With MACE-MPA-0 (machine-learned potential), we obtain for the (10-10) face of ordered Hf0.5Zr0.5C (R-3m, #166) (5.7 Å thick layer) an E_surf of 3.49 J/m².
With PET-OMAD-S (machine-learned potential), we obtain for the (11-20) face of MoN2V (P-6m2, #187) (6.9 Å thick layer) an E_surf of 2.58 J/m².
With DFT (PBE), we obtain for the (11-20) face of CGe3 (R3m, #160) (5.5 Å thick layer) an E_surf of 0.65 J/m².
Calculations on the (110) face of ordered Cs0.5Na0.5Au (P4/mmm, #123) (11.1 Å thick layer) with revPBE (remark: doubtful: it includes the strain energy of another functional's geometry) yield an E_surf of 0.06 J/m².
Calculations on the (11-20) face of Be3HgS2Se2 (R3m, #160) (3.6 Å thick layer) with DFT (PBEsol) yield an E_surf of 0.20 J/m².
With DFT (PBE), we obtain for the (010) face of SiV (Amm2, #38) (7.5 Å thick layer) an E_surf of 2.10 J/m².
With MACE-MPA-0 (machine-learned potential), we obtain for the (11-20) face of AgAlCu (P3m1, #156) (4.2 Å thick layer) an E_surf of 0.97 J/m².
With DFT (PBE), we obtain for the (111) face of fcc nickel (10.2 Å thick layer) an E_surf of 1.90 J/m². In the lab, Ni (Fm-3m) shows a mean surface energy of 1.82 J/m².
Calculations on the (110) face of CaClPSr (P4/mmm, #123) (6.1 Å thick layer) with rSCAN (remark: doubtful: it includes the strain energy of another functional's geometry) yield an E_surf of 0.33 J/m².
With DFT (LDA), we obtain for the (110) face of MoB4 (molybdenum tetraboride) (Immm, #71) (10.2 Å thick layer) (remark: doubtful: it includes the strain energy of another functional's geometry) an E_surf of 2.33 J/m².
With revPBE+D3(BJ), we obtain for the (010) surface of CaMgSi (Pnma) (8.8 Å film) (remark: doubtful: it includes the strain energy of another functional's geometry) an E_surf of 1.42 J/m².
With DFT (r2SCAN), we obtain for the (110) face of Al2IrRh (P4/mmm, #123) (8.4 Å thick layer) an E_surf of 2.10 J/m².